| formula | case | method | remark | result |
|---|---|---|---|---|
| a-InGaZnO (In:Ga:Zn = 5:1:6) | O atom (bonded to 1 In and 3 Zn at 1.96 to 2.15 Å), defect-free quenched configuration #6 | DFT (r2SCAN) | such values missed their lab check; a learned potential made the glass | ¹⁷O quadrupolar coupling constant C_Q -2.25 MHz; electric field gradient asymmetry parameter 0.70 |
| a-In2O3 | O atom (bonded to 3 In; 1.67 Å from the defect) at interstitial H (charge -1; as a hydroxyl; nearest metals In at 2.5 Å, In at 2.6 Å, In at 2.7 Å, In at 2.8 Å and In at 2.9 Å) | HSE06 on r2SCAN geometries | such values missed their lab check; a learned potential made the glass; it may ionize in a larger cell; metals trap two of the electrons, and in HSE06 such forms are almost never as stable as charge +1; includes a lasting rearrangement of the glass | ¹⁷O quadrupolar coupling constant C_Q 3.71 MHz |
| a-InGaZnO (In:Ga:Zn = 2:3:1) | O atom (bonded to 1 In and 2 Ga; 3.73 Å from the defect) at an O vacancy (charge 0; the missing O was bonded to 1 In, 1 Ga and 1 Zn; nearest metals In at 1.8 Å, Ga at 2.0 Å, Zn at 2.2 Å, In at 3.3 Å and In at 3.5 Å) | LAK on r2SCAN geometries | such values missed their lab check; a learned potential made the glass; includes a lasting rearrangement of the glass | ¹⁷O quadrupolar coupling constant C_Q 4.30 MHz |
| non-crystalline In-Zn oxide of metal composition In:Zn = 1:3 | O atom (bonded to 1 In and 3 Zn; 3.40 Å from the defect) at an O vacancy with one H 3.9 Å away (charge -1; as H on metal; the missing O was bonded to 1 In and 3 Zn; the metals nearest to the vacant site are Zn at 1.5 Å, Zn at 1.7 Å, Zn at 1.8 Å, Zn at 2.6 Å and Zn at 2.9 Å) | HSE06 on r2SCAN geometries | such values missed their lab check; a learned potential made the glass; metals trap two of the electrons, and in HSE06 such forms are almost never as stable as charge +1 | ¹⁷O quadrupolar coupling constant C_Q -2.68 MHz |
| non-crystalline In-Ga oxide of metal composition In:Ga = 1:1 | O atom (bonded to 2 In and 2 Ga at 1.85 to 2.31 Å), defect-free quenched configuration #8 | DFT (r2SCAN) | such values missed their lab check; a learned potential made the glass | ¹⁷O quadrupolar coupling constant C_Q -1.65 MHz; electric field gradient asymmetry parameter 0.14 |
| non-crystalline Ga-Zn oxide of metal composition Ga:Zn = 1:1 | O atom (bonded to 2 Ga and 1 Zn; 2.61 Å from the defect) at an O vacancy holding one H (charge +1; as H on metal; the missing O was bonded to 1 Ga and 3 Zn; nearest metals Zn at 2.0 Å, Zn at 2.0 Å, Ga at 2.1 Å, Zn at 2.1 Å and Ga at 3.2 Å) | DFT (r2SCAN) | such values missed their lab check; a learned potential made the glass | ¹⁷O quadrupolar coupling constant C_Q 5.67 MHz; electric field gradient asymmetry parameter 0.22 |
| a-InGaZnO (In:Ga:Zn = 1:3:2) | O atom (bonded to 1 In and 2 Zn; 2.63 Å from the defect) at an O vacancy (charge +2; the missing O was bonded to 1 In and 2 Ga; nearest metals Ga at 2.4 Å, In at 2.5 Å, Ga at 2.5 Å, Zn at 2.9 Å and Zn at 3.3 Å) | DFT (r2SCAN) | such values missed their lab check; a learned potential made the glass | ¹⁷O quadrupolar coupling constant C_Q 4.66 MHz; electric field gradient asymmetry parameter 0.15 |
| non-crystalline Ga-Zn oxide of metal composition Ga:Zn = 1:5 | O atom (bonded to 1 Ga and 2 Zn at 1.79 to 1.93 Å), defect-free quenched configuration #5 | HSE06 on r2SCAN geometries | such values missed their lab check; a learned potential made the glass; the sign means little, as η is near 1 | ¹⁷O quadrupolar coupling constant C_Q 3.96 MHz |